Calculated properties

Within r²SCAN, Sb substituting for Sn in a sheet of SnGeSe4 (25% Sb) is found to have a thickness between the outermost atoms of 3.126 angstrom, an avg. dopant–NN distance (6 neighbors) of 2.716 angstrom and a relative variation of the area per atom of 0.189 %. Within r²SCAN, the (100) surface of Hf3Al2 (P42/mnm) (3.7 Å film) is found to have a density of electronic states g(E) within roughly 0.2 eV on either side of the Fermi level of 1.149 states/eV per atom. Within HSE, the (001) surface of CuNiSbS3 (P212121) (12.1 Å film) is found to have a CBM depth below vacuum of 4.00 eV. Within r²SCAN, a (110)-oriented surface of half-Heusler GaLiSi (22.6 Å film) is found to have a mean nearest-neighbor separation of 2.497 angstrom, a slab thickness d between the centres of the outermost atoms of 20.97 angstrom and a minimum distance between any two atoms of 2.418 angstrom.